{"formula": "TiSi3C4", "sg": "P3m1", "xc": "GGA-PBEsol", "Debye temperature from elastic constants [K]": 770.2}
{"formula": "NaYSSe", "sg": "R3m", "xc": "HISS", "Debye temperature from elastic constants [K]": 319.1}
{"formula": "Sn2PbSiO8", "sg": "Cmmm", "xc": "GGA-PBEsol", "Debye temperature from elastic constants [K]": 519.8}
{"formula": "HfPb2GeO8", "sg": "Cmm2", "xc": "GGA-PBEsol", "Debye temperature from elastic constants [K]": 420.9}
{"formula": "SnSi3", "sg": "P2/m", "xc": "PET-OMAD-S (machine-learned potential)", "Debye temperature from elastic constants [K]": 362.7}
{"formula": "NbWMo2", "sg": "P4/mmm", "xc": "HSE06 hybrid DFT", "Debye temperature from elastic constants [K]": 418.9}
{"formula": "La2ZnPdO6", "sg": "R-3", "xc": "GGA-PBEsol", "Debye temperature from elastic constants [K]": 379.6}
{"formula": "cotunnite-type CaH2", "sg": "Pnma", "xc": "r2SCAN meta-GGA", "Debye temperature from elastic constants [K]": 611.7}
{"formula": "La2S2HF", "sg": "P-6m2", "xc": "GGA-PBEsol", "Debye temperature from elastic constants [K]": 385.7}
{"formula": "Cu2CdGeS2Se2", "sg": "Fmm2", "xc": "CAM-B3LYP", "Debye temperature from elastic constants [K]": 290.1}
{"formula": "Gd2Si2O7", "sg": "C2/m", "xc": "r2SCAN meta-GGA", "Debye temperature from elastic constants [K]": 446.9}
{"formula": "Rb2AuBi", "sg": "Cmcm", "xc": "GGA-PBEsol", "Debye temperature from elastic constants [K]": 95.16}
{"formula": "NaInS2", "sg": "I-42d", "xc": "GGA-PBEsol", "Debye temperature from elastic constants [K]": 187.4}
{"formula": "TiCu5", "sg": "Cmmm", "xc": "HSE06 hybrid DFT", "Debye temperature from elastic constants [K]": 347.0}
{"formula": "NaGaS2", "sg": "P-3m1", "xc": "GGA-PBEsol", "Debye temperature from elastic constants [K]": 373.5}
{"formula": "TaNb5", "sg": "Cmmm", "xc": "r2SCAN meta-GGA", "Debye temperature from elastic constants [K]": 248.8}
{"formula": "VNiGa2", "sg": "P4/mmm", "xc": "GGA-PBEsol", "Debye temperature from elastic constants [K]": 400.1}
{"formula": "Rb2PdH2", "sg": "I4/mmm", "xc": "GGA-PBEsol", "Debye temperature from elastic constants [K]": 168.0}
{"formula": "In3Al3P2Sb4", "sg": "P3m1", "xc": "HSE06 hybrid DFT", "Debye temperature from elastic constants [K]": 275.2}
{"formula": "K2AuCoO4", "sg": "Pm", "xc": "SevenNet-0 (machine-learned potential)", "Debye temperature from elastic constants [K]": 201.8}
{"formula": "MgCd5S4Te2", "sg": "P1", "xc": "GGA-PBEsol", "Debye temperature from elastic constants [K]": 200.9}
{"formula": "In3Al2P4N", "sg": "Imm2", "xc": "PET-OMAD-S (machine-learned potential)", "Debye temperature from elastic constants [K]": 353.2}
{"formula": "Ta4Mo3", "sg": "P6/mmm", "xc": "GGA-PBEsol", "Debye temperature from elastic constants [K]": 274.6}
{"formula": "VCu3", "sg": "Pm-3m", "xc": "GGA-PBEsol", "Debye temperature from elastic constants [K]": 363.1}